First-principles data

Compound	Space group	Functional	Result
BiMg₂SbO₆	R3̄	DFT (LDA)	average high-frequency dielectric constant 4.470; isotropically averaged refractive index n(λ → ∞) 2.114; double refraction (ne − no) 0.218
Al₂Ga₂InP₅	Imm2	GFN1-xTB (tight binding)	mean atomic volume 22.6 Å3/atom